Simulation summary

At the r2SCAN+U level, manganese(II) titanate (space group Pnma) (remark: has imaginary modes) shows a most negative phonon frequency of -72 1/cm and a phonon cutoff frequency of 775 1/cm.
According to r2SCAN+rVV10, N2TeS2 (space group C2/m) (remark: has imaginary modes) has a most negative phonon frequency of -80 1/cm and a phonon cutoff frequency of 2403 1/cm.
According to r2SCAN+rVV10, AuRb2SbS4 (space group Pbcm) (remark: has imaginary modes) has a most negative phonon frequency of -11 1/cm, a phonon cutoff frequency of 425 1/cm and a highest longitudinal-optic mode frequency at the Brillouin zone centre of 425 1/cm.
According to r2SCAN, AlInCaF6 (space group P312) (remark: has imaginary modes) has a most negative phonon frequency of -16 1/cm, a phonon cutoff frequency of 635 1/cm and a highest longitudinal-optic mode frequency at the Brillouin zone centre of 635 1/cm.